Simulation summary

Q: What does PBEsol give for CaLaAuCd (F-43m) (on the lattice of CaLaAuZn)?
A: The elastic stiffness c44 is 31.74 GPa, the Poisson's ratio (Hill) is 0.353, the polycrystalline longitudinal sound velocity is 3.580 km s⁻¹, the transverse acoustic velocity v_T in polycrystalline form is 1.706 km s⁻¹ and the Debye temperature derived from elastic moduli is 197.1 K.

Q: What does HSE06 give for Zn2HfSiO6 (R3)?
A: The elastic stiffness c44 is 113.6 GPa, the transverse acoustic velocity v_T in polycrystalline form is 3.956 km s⁻¹ and the Debye temperature derived from elastic moduli is 610.5 K.

Q: What does SevenNet-0 (machine-learned potential) give for lithium aluminum selenide (R3m)?
A: The elastic stiffness c44 is 12.56 GPa, the Poisson's ratio (Hill) is 0.293, the polycrystalline longitudinal sound velocity is 3.961 km s⁻¹, the transverse acoustic velocity v_T in polycrystalline form is 2.144 km s⁻¹ and the Debye temperature derived from elastic moduli is 248.2 K.

Task: estimate the MACE-MPA-0 (machine-learned potential) result for Pd5Cu (P-62m).
Answer: elastic stiffness c44 37.38 GPa, Poisson's ratio (Hill) 0.360, polycrystalline longitudinal sound velocity 4.280 km s⁻¹, transverse acoustic velocity v_T in polycrystalline form 2.003 km s⁻¹ and Debye temperature derived from elastic moduli 271.7 K

Task: estimate the MACE-MPA-0 (machine-learned potential) result for W3Co3Al2 (R32).
Answer: elastic stiffness c44 48.25 GPa, Poisson's ratio (Hill) 0.443, polycrystalline longitudinal sound velocity 4.726 km s⁻¹, transverse acoustic velocity v_T in polycrystalline form 1.512 km s⁻¹ and Debye temperature derived from elastic moduli 215.4 K

Task: estimate the PET-OMat-S (machine-learned potential) result for copper thiophosphate (I-42m).
Answer: elastic stiffness c44 53.91 GPa, Poisson's ratio (Hill) 0.307, polycrystalline longitudinal sound velocity 5.609 km s⁻¹, transverse acoustic velocity v_T in polycrystalline form 2.962 km s⁻¹ and Debye temperature derived from elastic moduli 379.9 K

Q: What does MACE-MPA-0 (machine-learned potential) give for TbInS2 (R-3m)?
A: The elastic stiffness c44 is 14.79 GPa, the Poisson's ratio (Hill) is 0.243, the polycrystalline longitudinal sound velocity is 3.460 km s⁻¹, the transverse acoustic velocity v_T in polycrystalline form is 2.017 km s⁻¹ and the Debye temperature derived from elastic moduli is 223.4 K.

Task: estimate the PET-OMat-S (machine-learned potential) result for BaCrV2O8 (P-3m1).
Answer: elastic stiffness c44 10.56 GPa, Poisson's ratio (Hill) 0.351, polycrystalline longitudinal sound velocity 4.955 km s⁻¹, transverse acoustic velocity v_T in polycrystalline form 2.372 km s⁻¹ and Debye temperature derived from elastic moduli 315.9 K

Task: estimate the PET-OMat-S (machine-learned potential) result for Ta5Re3 (P4/mmm).
Answer: elastic stiffness c44 127.9 GPa, Poisson's ratio (Hill) 0.291, polycrystalline longitudinal sound velocity 4.823 km s⁻¹, transverse acoustic velocity v_T in polycrystalline form 2.618 km s⁻¹ and Debye temperature derived from elastic moduli 339.0 K

Task: estimate the r2SCAN result for ZrCo5 (F-43m).
Answer: elastic stiffness c44 92.11 GPa, largest local magnetic moment (spin contribution) 1.886 μB, Poisson's ratio (Hill) 0.344, polycrystalline longitudinal sound velocity 5.529 km s⁻¹, transverse acoustic velocity v_T in polycrystalline form 2.693 km s⁻¹ and Debye temperature derived from elastic moduli 386.7 K

Task: estimate the PBEsol result for TiSeO (P31) (on the lattice of GeSeO).
Answer: elastic stiffness c44 -10.72 GPa

Q: What does SevenNet-l3i5 (machine-learned potential) give for Na3SeO4F (I4/mcm)?
A: The elastic stiffness c44 is 17.11 GPa, the Poisson's ratio (Hill) is 0.272, the polycrystalline longitudinal sound velocity is 4.027 km s⁻¹, the transverse acoustic velocity v_T in polycrystalline form is 2.255 km s⁻¹ and the Debye temperature derived from elastic moduli is 312.3 K.

Q: What does PET-OMat-S (machine-learned potential) give for FeGa5 (I4/mcm)?
A: The elastic stiffness c44 is 21.73 GPa, the Poisson's ratio (Hill) is 0.305, the polycrystalline longitudinal sound velocity is 4.286 km s⁻¹, the transverse acoustic velocity v_T in polycrystalline form is 2.268 km s⁻¹ and the Debye temperature derived from elastic moduli is 297.8 K.

Task: estimate the LDA result for MgNbCu2 (Fm-3m).
Answer: elastic stiffness c44 106.9 GPa, Poisson's ratio (Hill) 0.306, polycrystalline longitudinal sound velocity 5.889 km s⁻¹, transverse acoustic velocity v_T in polycrystalline form 3.111 km s⁻¹ and Debye temperature derived from elastic moduli 429.5 K

Q: What does PET-OMAD-S (machine-learned potential) give for Pb6SSe3Te2 (P3m1)?
A: The elastic stiffness c44 is 41.86 GPa, the Poisson's ratio (Hill) is 0.293, the polycrystalline longitudinal sound velocity is 3.037 km s⁻¹, the transverse acoustic velocity v_T in polycrystalline form is 1.643 km s⁻¹ and the Debye temperature derived from elastic moduli is 176.6 K.

Task: estimate the PET-OMat-S (machine-learned potential) result for Nb2CoCu (I4/mmm).
Answer: elastic stiffness c44 76.63 GPa and Poisson's ratio (Hill) 0.409

Q: What does MACE-MPA-0 (machine-learned potential) give for Pt2CoAl4 (P4/mmm)?
A: The elastic stiffness c44 is 69.86 GPa, the Poisson's ratio (Hill) is 0.348, the polycrystalline longitudinal sound velocity is 5.071 km s⁻¹, the transverse acoustic velocity v_T in polycrystalline form is 2.446 km s⁻¹ and the Debye temperature derived from elastic moduli is 332.2 K.

Q: What does PET-OMat-S (machine-learned potential) give for V3PdCu (I4mm)?
A: The elastic stiffness c44 is 48.11 GPa, the Poisson's ratio (Hill) is 0.370, the polycrystalline longitudinal sound velocity is 5.522 km s⁻¹, the transverse acoustic velocity v_T in polycrystalline form is 2.507 km s⁻¹ and the Debye temperature derived from elastic moduli is 353.5 K.

Q: What does LDA give for CIN (P4/nmm)?
A: The elastic stiffness c44 is 4.22 GPa.

Q: What does rigid-ion Morse (force field) give for zinc metagermanate (R32)?
A: The elastic stiffness c44 is 84.53 GPa, the Poisson's ratio (Hill) is 0.293, the polycrystalline longitudinal sound velocity is 7.118 km s⁻¹, the transverse acoustic velocity v_T in polycrystalline form is 3.848 km s⁻¹ and the Debye temperature derived from elastic moduli is 601.2 K.

Task: estimate the MACE-MPA-0 (machine-learned potential) result for PbGe9 (I-4m2).
Answer: elastic stiffness c44 34.47 GPa, Poisson's ratio (Hill) 0.291, polycrystalline longitudinal sound velocity 4.184 km s⁻¹, transverse acoustic velocity v_T in polycrystalline form 2.271 km s⁻¹ and Debye temperature derived from elastic moduli 258.1 K

Q: What does PET-OMat-S (machine-learned potential) give for RuAl5 (P4/mmm)?
A: The elastic stiffness c44 is 37.91 GPa, the Poisson's ratio (Hill) is 0.349, the polycrystalline longitudinal sound velocity is 5.553 km s⁻¹, the transverse acoustic velocity v_T in polycrystalline form is 2.672 km s⁻¹ and the Debye temperature derived from elastic moduli is 358.1 K.

Q: What does PET-MAD-S 1.6 (machine-learned potential) give for Sc2YSe (R3m)?
A: The elastic stiffness c44 is 40.92 GPa, the Poisson's ratio (Hill) is 0.232, the polycrystalline longitudinal sound velocity is 5.095 km s⁻¹, the transverse acoustic velocity v_T in polycrystalline form is 3.010 km s⁻¹ and the Debye temperature derived from elastic moduli is 337.5 K.

Task: estimate the EAM (force field) result for FePt4Pd4 (I4/mmm).
Answer: elastic stiffness c44 92.96 GPa, Poisson's ratio (Hill) 0.376, polycrystalline longitudinal sound velocity 4.635 km s⁻¹, transverse acoustic velocity v_T in polycrystalline form 2.064 km s⁻¹ and Debye temperature derived from elastic moduli 285.1 K